{"compound": "interstitial H near the interface of amorphous HfO2 on amorphous SiO2", "system": "4.0 Å into the amorphous SiO2 from interface 2, bonded to 1 O at charge +1, bonded to 1 Si at charge -1", "method": "HISS", "remark": "one site in one model; shallow levels aren't counted; includes a wider rearrangement of the stack; its depth differs with its charge", "stable defect charge at EF − EV = 0, with EV that of a-HfO2 [e]": 1, "stable charge state at the CBM of amorphous HfO2 [e]": -1}